DFT results

Formula; Symmetry; System; Functional; Remark; Result
reaction AlCpI2* → AlCpI* + I* on Al-terminated Al3Ti(110); -; -; harmonic transition-state theory on RPBE//rev-vdW-DF2; no saddle was found on the path; "log10 of the forward rate constant in s⁻¹ at 200 °C 13.0; log10 of the forward rate constant in s⁻¹ at 300 °C 13.1; log10 of the forward rate constant in s⁻¹ at 400 °C 13.1; log10 of the reverse rate coefficient in s⁻¹ per surface site at 300 °C, for unit coverages of the reacting species 11.8; base-10 logarithm of the reactive sticking coefficient at 300 °C 0.0"
bare Si(100), with buckled dimers (p(2×2)); -; one impact of a neutral 35 eV Ar atom, incident along the normal, on a line that passes 1.79 Å from Si at the top and 0.84 Å from Si 1.4 Å below the top, slab at 0 K; DFT (r2SCAN); "not checked against measurements; one trajectory, not a mean"; energy of the relaxed post-impact slab and all outgoing species at rest, relative to the initial slab plus the isolated projectile 5.82 eV
isolated slab with 8 metal-atom layers built from bulk ferroelectric Pca21 Hf0.5Zr0.5O2 in the (011) orientation; -; polar axis c, Hf and Zr in alternate planes, in-plane lattice relaxed, with areas as cut, bare, faces named by its polarization as cut; r²SCAN+rVV10; "not checked against measurements; the film left that phase as it relaxed, and what it became depends on the search"; "separation of cation layers 1 and 2 (layer 1 at the face with positive polarization charge) 1.093 angstrom; separation of cation layers 2 and 3 (layer 1 at the face with positive polarization charge) 2.604 angstrom; separation of cation layers 3 and 4 (layer 1 at the face with positive polarization charge) 1.218 angstrom; separation of cation layers 4 and 5 (layer 1 at the face with positive polarization charge) 2.533 angstrom; separation of cation layers 5 and 6 (layer 1 at the face with positive polarization charge) 1.217 angstrom; separation of cation layers 6 and 7 (layer 1 at the face with positive polarization charge) 2.604 angstrom"
perovskite-phase SrTiO3; -; (001) film at 0% biaxial strain, space group Cc; r²SCAN+rVV10; "not checked against measurements; its symmetry isn't settled"; "effective number of neighbours coordinating titanium 5.9; maximum Ti displacement from the ideal position 0.06 angstrom; maximum O displacement from the ideal position 0.12 angstrom"
monoclinic Ga2O3; -; pair made of a Ga monovacancy and N incorporated on the O sublattice, charge +3, spin 1/2, on the Ga site with 4 O at a mean 1.84 Å and the O site with 3 Ga at a mean 1.91 Å, about Cs symmetry, nucleus: O with 1 N at 1.32 Å, 1.32 Å from the atom with the most spin; r²SCAN on HSE06 geometries; in a test radical the isotropic part was over 25% off the all-electron value; "¹⁷O Fermi contact term -44.5 MHz; ¹⁷O dipolar hyperfine coupling T (A∥ = a_iso + 2T) -28.8 MHz"
bare Cu(111); -; butyl(dimethylamino)dimethylsilane adsorbed, 1.48 nm² cell, gas at 10 Pa; transition-state theory on optB88-vdW//r²SCAN+rVV10; not checked against measurements; log10 of the fractional coverage of physisorbed or chemisorbed intact molecules in equilibrium with the gas at 250 °C, not counting reactions -4.5
P + As system (two neutral atoms in free space); -; lowest electronic state found, spin-unrestricted; scalar-relativistic r²SCAN; -; "excess of α over β electrons at an interatomic distance of 0.5 Å 2; excess of α over β electrons at an interatomic distance of 0.6 Å 2; excess of α over β electrons at an interatomic distance of 0.7 Å 0.00; excess of α over β electrons at an interatomic distance of 0.8 Å 0.00; excess of α over β electrons at an interatomic distance of 0.9 Å 0.00; excess of α over β electrons at an interatomic distance of 1 Å 0.00"
GaN; -; N-on-Ga antisite, net spin 1 μB at charge -1 and 2 μB at charge -2; hybrid DFT (HSE06); the spin is unsure; "(−1/−2) defect level above the top of the valence band 2.67 eV; (−1/−2) defect level below the bottom of the conduction band 0.55 eV"
rhombohedral FOY; R-3m; C interstitial; G0W0 from r²SCAN + r²SCAN relaxation energies; "a lower state may be missing; an unsure finite-size correction; the host's gap may be too narrow; not converged with the cell's size; not checked against measurements"; (+4/+2) defect level above the top of the valence band 2.98 eV
Al; Fm-3m; cleavage through a sheet of Re on Al sites in the (111) plane, 3.63 Re per nm² or 1 per 4 primitive cells of the plane, neutral cell, cut between atomic planes 2.30 Å apart, with Re on the relaxed surface after cleaving; DFT (r2SCAN); -; work function φ (of the face with Re) 4.29 eV
gas-phase reaction HfCl3(NEt2) → HfCl3 + NEt2; -; -; a collision-limit estimate on PBE0-D3(BJ); not checked against measurements; "log10 of the upper-bound first-order rate constant (s⁻¹) in the high-pressure limit at 200 °C -23.5; log10 of the upper-bound first-order rate constant (s⁻¹) in the high-pressure limit at 300 °C -16.1; log10 of the upper-bound first-order rate constant (s⁻¹) in the high-pressure limit at 400 °C -10.9"
clean Mo(110) surface; -; N atom (bonded to 2 N, and to Mo of the surface) of intact adsorbed benzotriazole, coverage 0.89 per nm²; RPBE ΔSCF on r²SCAN+rVV10 geometries; not checked against measurements; core-level N 1s binding-energy shift (relative to N bonded to 2 N in gaseous benzotriazole, after adding the adsorbate-free surface's work function) -2.45 eV